r2SCAN meta-GGA gives an O vacancy with added 2 H near the interface of amorphous Al2O3 on amorphous SiO2 (1.2 Å into the amorphous Al2O3 from interface 1) (remark: one site in one model; a metastable level in HSE06; the defect moves or rebonds away from this site; the same calculation in HSE06 missed its lab check) a Fermi level above the amorphous Al2O3 VBM at which charge states +2 and +1 have equal formation energy of 3.65 eV.